| formula | symmetry | case | theory | remark | result |
|---|---|---|---|---|---|
| diamond cubic Si | Fd-3m | Au–Fe complex (Au<sub>Si</sub>–Fe<sub>i</sub>), charge +1, spin 1, about Cs symmetry, nucleus: Si with 4 Si at 2.35 to 2.41 Å and 1 Fe at 2.66 Å, 2.66 Å from the atom with the most spin | r2SCAN on HSE06 geometries | may be spin-contaminated | local spin population from Voronoi analysis 0.010 electrons |
| 4H-SiC | - | Ag on the Si site (AgSi), 4H polytype, charge +1, spin 1, on the hexagonal site of Si, about C1 symmetry, nucleus: Ag with 4 C at 2.12 to 2.15 Å, part of the defect, 2.14 Å from the atom with the most spin | HSE06 | - | local spin population from Voronoi analysis 0.285 electrons; local s-channel spin population (PAW-sphere projection) -0.008 electrons; p contribution to the site's PAW-sphere spin magnetisation 0.057 electrons; N<sub>d</sub>↑ − N<sub>d</sub>↓ in the atom's PAW sphere 0.137 electrons; f component of the site's PAW-sphere spin magnetisation 0.002 electrons |
| baddeleyite-type HfO<sub>2</sub> | - | Ta–Y complex (TaHf–YHf), charge -1, spin 1/2, about C1 symmetry, nucleus: Hf with 7 O at 2.04 to 2.24 Å, 3.41 Å from the atom with the most spin | PBEsol on HSE06 geometries | - | local spin population from Voronoi analysis 0.013 electrons |
| zinc-blende GaP | - | S–vacancy complex (SP–VGa), charge -1, spin 1/2, about Cs symmetry, nucleus: P with 4 Ga at 2.36 to 2.41 Å, 3.98 Å from the atom with the most spin, mean of 2 alike | PBEsol on HSE06 geometries | - | local spin population from Voronoi analysis 0.039 electrons |
| ordered Hf<sub>0.5</sub>Zr<sub>0.5</sub>O<sub>2</sub> | Pc | C–Ti complex (CO–TiHf), polar orthorhombic phase, Hf and Zr in alternate (001) planes, charge -1, spin 1/2, on the O site with 2 Hf and 1 Zr at a mean 2.11 Å, about C1 symmetry, nucleus: Ti with 1 C at 1.90 Å and 6 O at 2.06 to 2.42 Å, part of the defect, 1.9 Å from the atom with the most spin | HSE06 | this charge is never the stable one | local spin population from Voronoi analysis 0.089 electrons; local s-channel spin population (PAW-sphere projection) 0.001 electrons; p contribution to the site's PAW-sphere spin magnetisation 0.003 electrons; N<sub>d</sub>↑ − N<sub>d</sub>↓ in the atom's PAW sphere 0.080 electrons |
| hexagonal La<sub>2</sub>O<sub>3</sub> | P-3m1 | Ti on the La site (TiLa), charge +2, spin 1/2, about Cs symmetry, nucleus: Ti with 4 O at 1.82 to 1.84 Å, part of the defect, 3.32 Å from the atom with the most spin | r2SCAN on HSE06 geometries | - | local spin population from Voronoi analysis -0.008 electrons |
| wurtzite GaN | P6<sub>3</sub>mc | In–vacancy complex (InGa–VGa), charge -1, spin 1, about Cs symmetry, nucleus: Ga with 4 N at 1.92 to 1.95 Å, 1.93 Å from the atom with the most spin, mean of 2 alike | DD-PBE0 on HSE06 geometries | - | local spin population from Voronoi analysis -0.001 electrons |
| monoclinic ZrO2 | P21/c | Ta on Zr's site next to Y on Zr's site, charge -1, spin 1/2, about C1 symmetry, nucleus: Ta with 7 O at 2.01 to 2.24 Å, part of the defect and with the most spin | DD-PBE0 on HSE06 geometries | - | local spin population from Voronoi analysis 0.632 electrons |
| cubic InP | F-43m | In-on-P antisite (InP), charge +1, spin 3/2, about Td symmetry, nucleus: In with 4 In at 2.84 to 2.85 Å, part of the defect and with the most spin | HSE06 | - | local spin population from Voronoi analysis 0.929 electrons; local s-channel spin population (PAW-sphere projection) 0.008 electrons; p contribution to the site's PAW-sphere spin magnetisation 0.851 electrons; N<sub>d</sub>↑ − N<sub>d</sub>↓ in the atom's PAW sphere 0.030 electrons |
| zinc-blende GaAs | F-43m | Au on the Ga site (AuGa), charge +1, spin 3/2, about C3v symmetry, nucleus: As with 4 Ga at 2.45 to 2.46 Å, 6.21 Å from the atom with the most spin, mean of 3 alike | r2SCAN on HSE06 geometries | the ground state is unsure | local spin population from Voronoi analysis 0.036 electrons |